Calculated properties

Crystal, Symmetry, Functional, Result, measured
InGaAl2N4, P-42m, DFT-PBEsol, direction-averaged hole mass mh (harmonic mean) 0.481 mₑ; GH 92.76 GPa; isotropic Young's modulus in the Voigt–Reuss–Hill (VRH) scheme 237.4 GPa; single-crystal elastic constant C11 254.4 GPa; single-crystal elastic constant C12 143.2 GPa, -
cubic NiCu3, "Pm-3m, #221", DFT (r2SCAN), calculated band-gap energy 0.00 eV, "Cu0.75Ni0.25 (alloy, Fm-3m): band gap = 0 eV (metallic, no gap)"